DD-r2SCAN predicts that substitutional titanium on the gallium site (Ti_Ga) in cubic GaP (minimum-energy configuration at every charge state) (remark: not checked against measurements) has a principal value of the isotropic elastic dipole tensor, P, for q = -1 and EF = E_VBM (positive = expansive) of 4.0 eV.
PBEsol predicts that the band of the bend of OH bonded to two Al (the 3rd highest in wavenumber of 4 such; 2 modes per cell) at the reacting site before the step O-H* + O-MoF5* → (O)2MoF4* + HF (earlier: MoF6 binds at O-H and loses F as HF) on OH-terminated α-Al2O3(0001) with 15.3 bridging OH nm⁻² (in-plane cell area of 1.4 nm²) (remark: not checked against measurements; less sure, as it couples to atoms that were held) has an IR intensity per cell with the field normal to the surface of 17 km/mol.
ωB97M-V//PBE0-D3(BJ) predicts that the gas-phase reaction IrCp(CO)(SMe2) → IrCp(SMe2) + CO (remark: not checked against measurements; a ground state's spin is unsure) has a bond strength as the dissociation enthalpy at T = 298 K of 274.0 kJ/mol, a reaction Gibbs free energy at 298 K and 1 bar of 222 kJ/mol, a reaction Gibbs free energy at 500 K and 1 bar of 187 kJ/mol and a reaction Gibbs free energy at 700 K and 1 bar of 152 kJ/mol.
r²SCAN gives an O atom (bonded to 3 In and 1 Ga at 1.88 to 2.54 Å) in amorphous InGaZnO4 (defect-free, quenched sample 2) (remark: such values missed their lab check; a learned potential made the glass) a ¹⁷O quadrupolar coupling constant C_Q of 3.67 MHz and an asymmetry ηQ of the quadrupole coupling tensor of 0.67.
LC-ωPBE-D3(BJ)/SMD//B3LYP-D4 predicts that the breaking of the Si-N bond by OH⁻(aq) in SiN_x modeled as the cluster Si(NHSiH3)3-NH2 (with 3 extra explicit water molecules and 1 M etchant, via an associative route) (remark: this method missed its lab check) has a free energy of the pre-reaction complex with respect to the isolated reactants at 25 °C of 32.1 kJ/mol, a Gibbs free energy of the first transition state (Si-O bond formation) relative to the separated reactants at 25 °C of 60.0 kJ/mol, a free energy of intermediate 1 (adduct) at 25 °C with respect to the separated reactants of 35.5 kJ/mol, a Gibbs free energy of the second transition state (H transfer) relative to the separated reactants at 25 °C of 38.9 kJ/mol, a Gibbs free energy of the second intermediate (adduct) relative to the separated reactants at 25 °C of 21.9 kJ/mol and a relative free energy of the product complex (PC) at 25 °C, with the sum of the isolated reactants set to zero of -46.4 kJ/mol.
HSE06 on r2SCAN geometries gives an In atom (bonded to 5 O and 1 H; to 6 O without the defect; 2.20 Å from the defect) at an O vacancy holding one H (charge +1; as H on metal; the missing O was bonded to 3 In and 1 Zn; nearest metals Zn at 2.0 Å, In at 2.2 Å, In at 2.2 Å, In at 2.7 Å and Zn at 3.3 Å) in amorphous In-Zn oxide (In:Zn = 1:1) (remark: such values missed their lab check, which had only other elements; a learned potential made the glass) a ¹¹⁵In C_Q of -188 MHz.
r2SCAN+rVV10 predicts that a C atom (in C4H13N2Si; bonded to 3 H and N; one of 4 alike) of the adsorbed product of the step O-H* + SiH(NMe2)3 → O-SiH(NMe2)2* + HNMe2 on (101)-oriented α-cristobalite SiO2 with a single-silanol surface concentration of 4.9 × 10¹⁴ cm⁻² (surface coverage 0.61 nm⁻²) (remark: the product may have lower forms) has a shortest C–H bond length of 1.09 Å, a length of the longest carbon–hydrogen bond of 1.10 Å, a bonded C–N distance of 1.47 Å and a vertical distance above the highest heavy atom of the adsorbate-free surface of 1.6 Å.
RPBE//rev-vdW-DF2 predicts that Al(C2H5)F2(ads) → Al(C2H5)F(ads) + F(ads) on Al-terminated Al3Ta(110) (remark: the top lies below the separated reactants or products) has a forward activation barrier from the adsorbed reactant of 0.58 eV and an apparent activation energy relative to the gas-phase reactant of -0.77 eV.
scalar-relativistic r2SCAN gives an isolated pair of neutral Mn and In atoms (lowest electronic state found) a highest occupied one-electron energy level at an internuclear separation of 0.7 Å of -4.69 eV, a highest occupied one-electron energy level at an internuclear separation of 0.8 Å of -4.89 eV, a highest occupied one-electron energy level at an internuclear separation of 0.9 Å of -4.96 eV, a highest occupied one-electron energy level at an internuclear separation of 1 Å of -3.98 eV, a highest occupied one-electron energy level at an internuclear separation of 1.1 Å of -4.61 eV and a highest occupied one-electron energy level at an internuclear separation of 1.2 Å of -4.77 eV.
r²SCAN predicts that an O atom (bonded to 1 In, 1 Ga and 1 Zn; 3.61 Å from the defect) at an O vacancy (charge +2; the missing O was bonded to 2 In, 1 Ga and 1 Zn; nearest metals In at 2.1 Å, Ga at 2.2 Å, Zn at 2.5 Å, Zn at 3.6 Å and In at 3.6 Å) in amorphous 1:3:2 indium-gallium-zinc oxide (remark: not checked against measurements; a learned potential made the glass; without the cell's charged background, about 0.2 eV higher per unit of positive charge; with the core hole its sign may differ) has a ΔEB(O 1s, initial state) with respect to the pristine-film O average of -0.21 eV and a ΔEB(O 1s, initial state) with respect to the same site in the defect-free cell of 0.04 eV.
ωB97M-V/SMD//B3LYP-D4 predicts that the aqueous-phase H2O2 oxidation of the Si-Si bond in a Si(SiH3)(SnH3)(OH)-SiH3 cluster representing SiGeSn (3 additional explicit water molecules, 1 M etchant, single-step oxidation) (remark: this method missed its lab check; a lower path may exist; probably too high, as this functional overestimates saddles with a long O-O bond) has a gas-phase electronic contribution to the activation free energy at 25 °C of 18.0 kJ/mol, a solvation contribution to the Gibbs free energy of activation (implicit solvent, 25 °C) of 56.5 kJ/mol, a zero-point vibrational energy (ZPVE) contribution to the Gibbs energy of activation at 25 °C of 5.4 kJ/mol, a ΔH‡_thermal (25 °C, excl. ZPE) of -4.0 kJ/mol and a -TΔS term in the Gibbs free energy barrier at 25 °C of 64.1 kJ/mol.
PBEsol gives HfO2 (polar orthorhombic Pca2₁) doped with Sc on 6.25% of the cation sublattice and charge-balanced by vacancies on 1.56% of O sites ((111) thin film under +3% epitaxial strain, equal biaxial, one Hf30Sc2O63 SQS supercell, single-domain, Cartesian 1 along the longest lattice vector of the polar cell, 3 along +P with fluorite as the zero of polarization) (remark: not checked against measurements; functionals disagree widely) a piezoelectric coefficient e33 of -1.95 C/m2.
B3LYP-D4/C-PCM predicts that the second activated complex formed as HF acts with H3O⁺ to break the Y–O bond of Y(OH)F(H2O)-OY(OH)2(H2O) (a cluster mimicking Y2O3) in aqueous solution (3 further explicit waters, etchant at 1 mol/L, its parts already together, a path on which the metal first binds the new group; at this point: Y-O breaks) has an Y–O distance to the leaving group of 3.196 Å and a magnitude of the imaginary vibrational frequency of 121 cm-1.
LAK on r2SCAN geometries predicts that a Zn atom (bonded to 5 O at 1.91 to 2.41 Å) in amorphous 1:4:1 indium-gallium-zinc oxide (pristine, quenched model 1) (remark: such values missed their lab check; a learned potential made the glass; the sign means little, as η is near 1) has a C_Q (e²qQ/h) of ⁶⁷Zn of -24.6 MHz.
HSE06 gives substitutional phosphorus on the nitrogen site (P_N) in α-Si3N4 (6c Wyckoff site, 3 Si neighbors, mean distance 1.73 Å) a highest stable defect charge state of 2 e and a q_min (lowest stable charge state) of -2 e.
PBEsol predicts that a perovskite superlattice with SrTiO3 and CaHfO3 layered parallel to the (001) plane (1 and 1 cation planes in turn, stress-free, space group Pc, pseudocubic axes a ≤ b, single domain at 0 K and fixed strain) (remark: the same calculation in r2SCAN+rVV10 missed its lab check; the cell is polar, so this may be a frozen ferroelectric's response; omits the quantum motion that keeps real SrTiO3 non-polar) has a minimum eigenvalue of the total (electronic + ionic) dielectric tensor of 31.6, a middle eigenvalue of ε_static of 48.8 and a maximum principal static relative permittivity of 73.5.
PBE0-D3(BJ)//ωB97X-D3(BJ) predicts that gaseous SnCl(NH2)2 (name: diamidochlorotin) (remark: not checked against measurements) has an ionization energy without geometry relaxation of 8.10 eV, an adiabatic ionization potential of 7.33 eV, an electron affinity at the fixed neutral geometry of 1.80 eV, an electron affinity E(optimized neutral) − E(optimized anion) of 2.63 eV and an anion VDE of 3.37 eV.
r2SCAN+rVV10 gives a single W adatom on a 2-ML pseudomorphic Nb film on W(110) (remark: not checked against measurements; the added element's arrangement is assumed) an activation energy for adatom hopping along the easiest direction of 0.372 eV.
r²SCAN gives an O atom (bonded to 3 Ga at 1.87 to 1.93 Å) (the lower in coupling of 2 such) in a-Ga2O3 (pristine, quenched model 1) (remark: such values missed their lab check; a learned potential made the glass) a ¹⁷O quadrupolar coupling constant C_Q of 5.85 MHz and an asymmetry ηQ of the quadrupole coupling tensor of 0.48.
PBEsol ΔSCF on r2SCAN+rVV10 geometries predicts that an F atom (bonded to W, and to Ir of the surface; one of 2 alike) of intact adsorbed WF6 on O-covered Ir(111) (0.25 ML, fcc sites, 2×2) (surface coverage 0.98 nm⁻²) (remark: its lab check passed, but had no case like this; partly dissociated, with a bond stretched by over 18%; a bond of the surface opens) has a F 1s binding energy (referenced to the Fermi level, calibrated to one measured line) of 683.25 eV.
HISS gives the N_O defect in a-In-Ga-Zn-O with a cation ratio of In:Ga:Zn = 4:1:1 (O site with O–In bonds of 2.11, 2.11 and 2.11 Å before defect formation, εF at the CBM, μ = ½E(N2) and ½E(O2)) (remark: a learned potential made the glass; not checked against measurements, and a related check on crystals missed; a single hole may be bound too weakly; one site in one model; may include the glass's own relaxation) an energy of formation for charge state 0 of 4.80 eV.
ωB97M-V//ωB97X-D3(BJ) gives dissociative electron ionisation of an isolated SeBr3 molecule giving neutral SeBr2, Br⁺ and 2 outgoing electrons (remark: not checked against measurements) a thermodynamic threshold energy at 0 K of 12.25 eV.
harmonic transition-state theory on r2SCAN+rVV10//rev-vdW-DF2 predicts that cleavage of SiH3N(CH3)2* into N(CH3)2* and SiH3* on IrSi(011) terminated by Si (axis convention b < a < c) (remark: the same calculation in rev-vdW-DF2 missed its lab check on barriers; a pose with a barely broken bond is lower; it probably has a faster way to split; only an estimate, as no saddle converged) has a log₁₀ of the forward rate constant kf (s⁻¹) at 200 °C of 11.2, a log₁₀ of the forward rate constant kf (s⁻¹) at 300 °C of 11.5 and a log₁₀ of the forward rate constant kf (s⁻¹) at 400 °C of 11.7.
r2SCAN+rVV10 gives In-substitutional B in freestanding ML InSe (remark: such values missed their lab check) a (2+/1+) CTL above the VBM of -0.54 eV, a (2+/1+) CTL below the CBM of 2.61 eV, a vacuum-aligned ε(+2/+1) of -6.81 eV, a (1+/0) CTL above the VBM of -0.10 eV, a (1+/0) CTL below the CBM of 2.17 eV and a vacuum-aligned ε(+1/0) of -6.37 eV.